At the r2SCAN+D3(BJ) level, Ga₂ScB₃N₆ in P6̄2m, No. 189 (same cell size and shape as Ga₂AlB₃N₆) (remark: doubtful) shows a conduction-band effective mass of 1.25 m_0. According to DFT-PBEsol, TiSiC₂ in P4̄m2, No. 115 has a conduction-band effective mass of 0.50 m_0. At the DFT-PBEsol level, La₂Hf₂O₅Se₂ in I4/mmm, No. 139 (biaxially strained by +1.5% in the (001) plane, cell otherwise fixed) shows a conduction-band effective mass of 0.61 m_0. At the mBEEF level, C₁₀H₈ClP₃ in P1̄, No. 2 shows a conduction-band effective mass of 2.77 m_0. According to DFT-r2SCAN, MgIn₂HfO₆ in R3̄, No. 148 (-0.5% axial strain in the [11̄00] direction) has a conduction-band effective mass of 0.35 m_0. At the LAK level, Ga₄Al₃As₇ in R3, No. 146 (6 GPa) (remark: doubtful: the result may owe much to the strain of another method's geometry) shows a conduction-band effective mass of 0.37 m_0. At the DFT-r2SCAN level, In₃Al₂Ga₂Sb₂As₅ in Cm, No. 8 shows a conduction-band effective mass of 0.04 m_0. According to rVV10, C₅H₄N₂O₃S₂ in P1̄, No. 2 has a conduction-band effective mass of 2.35 m_0. According to r2SCAN+D4, ZnAs₂Te in R3m, No. 160 ((0001) in-plane biaxial strain of +1%) (remark: doubtful) has a conduction-band effective mass of 0.24 m_0. At the DFT-PBEsol level, GaAl₃B₂N₆ in P3m1, No. 156 (remark: doubtful) shows a conduction-band effective mass of 0.38 m_0. According to DFT (LDA), krypton in Fm3̄m, No. 225 (4 GPa) has a conduction-band effective mass of 0.33 m_0. In the lab, Kr (solid, Fm-3m) at ambient pressure shows an electron mass of 0.5 m_e (from Wannier series of methyl iodide impurity, impurity absorption spectra). At the DFT-HSE06 level, CsK₅P₂ in P3m1, No. 156 (same cell size and shape as RbK₅P₂) shows a conduction-band effective mass of 0.20 m_0. According to r2SCAN+SOC, rhombohedral UCdO₄ (biaxially strained by +4.5% in the (0001) plane, cell otherwise fixed) (remark: doubtful) has a conduction-band effective mass of 5.97 m_0. At the DFT-HSE06 level, BeHgZn2Te4 in R3m shows a conduction-band effective mass of 0.12 m_0. According to DFT-r2SCAN, bismuth tantalate in Cmc2₁, No. 36 (remark: doubtful) has a conduction-band effective mass of 1.02 m_0. According to MS2, Li₂MnSiSe₄ in I4̄2m, No. 121 (biaxially strained by +2.25% in the (001) plane, cell otherwise fixed) has a conduction-band effective mass of 1.95 m_0.